Simulation summary

ReNi4 (I4/m)
functional: GGA-PBEsol
formation enthalpy: -0.08 eV per atom

rhombohedral CSiTaW (R3m, #160)
functional: GGA-PBE
formation enthalpy: -0.15 eV per atom